DFT results

B$_2$NAs (Pm) by r2SCAN+D3(BJ) => density of states within about 0.4 eV of the Fermi energy 0.124 states/eV per atom
C15 HfFe2 (Fd-3m) by revPBE => density of states within about 0.4 eV of the Fermi energy 0.769 states/eV per atom, spin polarization near E$_F$ -7.38 %, maximum atom-resolved spin moment 1.939 μ_B
AlB2-type HfB$_2$ (P6/mmm) by DFT (LDA) => density of states within about 0.4 eV of the Fermi energy 0.089 states/eV per atom
WN (P63mc), (10-10) surface, 7.5 Å film by DFT-PBE => density of states within about 0.4 eV of the Fermi energy 0.574 states/eV per atom
Al$_3$InAs$_4$ (I4/mmm), Cd$_{Al}$ (site 2 of 2), on 1 of 12 sublattice sites by DFT-PBEsol => density of states within about 0.4 eV of the Fermi energy 0.422 states/eV per atom
NaCl-type LaAs, Ca$_{La}$, with 3.7% calcium by revPBE+D3(BJ) => density of states within about 0.4 eV of the Fermi energy 0.192 states/eV per atom
Nb$_3$CN$_2$ (P$\bar{6}$m2) by revTPSS => density of states within about 0.4 eV of the Fermi energy 0.386 states/eV per atom
Sn$_2$AsP (P4/mmm) by DFT-r2SCAN => density of states within about 0.4 eV of the Fermi energy 0.331 states/eV per atom, shear modulus (VRH average) 38.55 GPa, Hill-averaged Young's modulus 99.16 GPa, SnP–SnAs mixing energy (Fm$\bar{3}$m endmembers as reference) 13.66 meV per atom, VRH Poisson's ratio 0.286, polycrystalline longitudinal elastic wave velocity v$_l$ 4.519 km/s
Ge$_3$C (P$\bar{4}$m2), V$_{Ge}^{×}$ (next to 2 C and 2 Ge), 32 atoms/cell by GFN1-xTB (tight binding) => density of states within about 0.4 eV of the Fermi energy 0.279 states/eV per atom
MoWSi$_4$ (Pmmn), B$_{i}^{×}$, 24 atoms/cell by DFT-PBE => density of states within about 0.4 eV of the Fermi energy 0.237 states/eV per atom
ThIr3B2 (P6/mmm) by rSCAN => density of states within about 0.4 eV of the Fermi energy 0.350 states/eV per atom
LiLaSnP2 (Pmmm) by rSCAN => density of states within about 0.4 eV of the Fermi energy 0.296 states/eV per atom
NbS$_2$, V$_{Nb}^{×}$ in a sheet, 36 atoms/cell by WC (remark: doubtful) => density of states within about 0.4 eV of the Fermi energy 0.646 states/eV per atom
NbC (I4/mmm), N substituting for C, under +1.6% of biaxial strain in the (001) plane, 1 in 16 by DFT-PBE => density of states within about 0.4 eV of the Fermi energy 0.376 states/eV per atom
NbHfS$_4$ (P$\bar{3}$m1), Ta$_{Nb}$, on 1 of 4 sublattice sites by DFT (LDA) => density of states within about 0.4 eV of the Fermi energy 0.344 states/eV per atom
ZrSSe (P6$_3$mc), P$_{S}$, on 1 of 8 sublattice sites by PBE+D3(BJ) (remark: doubtful) => density of states within about 0.4 eV of the Fermi energy 0.318 states/eV per atom
In$_2$NAs (R3m), O$_{N}$, -2% biaxial strain in the (0001) plane (indexed on the ordered cell), 1 in 7 by DFT-PBE => density of states within about 0.4 eV of the Fermi energy 0.248 states/eV per atom
InB$_3$P$_2$Sb$_2$ (Pm), Se$_{Sb}$ (3-fold site), with 25% selenium by PW91 => density of states within about 0.4 eV of the Fermi energy 0.239 states/eV per atom
TaZrC$_2$ (P4/mmm) by r2SCAN+D3(BJ)-ATM (remark: doubtful) => density of states within about 0.4 eV of the Fermi energy 0.269 states/eV per atom, ZrC–TaC mixing energy (Fm$\bar{3}$m endmembers as reference) -0.611 meV per atom
Sn$_2$Mg$_2$As$_3$ (R3m), Mg$_{Sn}^{×}$ (6-fold site), 28 atoms/cell by DFT-r2SCAN => density of states within about 0.4 eV of the Fermi energy 0.280 states/eV per atom
Sn4Si4C5Ge3 (Pm), P substituting for C (next to 3 Si), 20% P by DFT-r2SCAN => density of states within about 0.4 eV of the Fermi energy 0.214 states/eV per atom
Cu3Pt (Pm-3m), Au substituting for Cu, 1 in 24 by DFT-r2SCAN => density of states within about 0.4 eV of the Fermi energy 0.379 states/eV per atom
NiCo$_3$Si$_8$ (Cmmm), Si$_{Co}^{×}$ (site 2 of 2), 24 atoms/cell by DFT-PBEsol => density of states within about 0.4 eV of the Fermi energy 0.234 states/eV per atom
HfCaAs$_2$ (R$\bar{3}$m), (0001) biaxial strain ε = -0.5% (a {111} plane of the underlying cubic structure) by DFT-PBE => density of states within about 0.4 eV of the Fermi energy 0.165 states/eV per atom